{"compound": "wurtzite BeO", "system": "arsenic interstitial defect", "method": "HSE06", "remark": "the guest may have taken a host atom's site; this charge state isn't settled", "d_NN(As–Be) at q = -3 [Å]": 1.98}